First-principles data

r²SCAN gives interstitial C at the asymmetric 52.2° grain boundary (3 -4 0)/(2 -11 10) (Σ75) in bcc Mo (site ranked 102 of 140 from the most stable by a learned potential, 0.67 solute atoms per nm²) (remark: not checked against measurements) a segregation energy from its most stable site in bulk Mo (negative if bound) of -0.40 eV.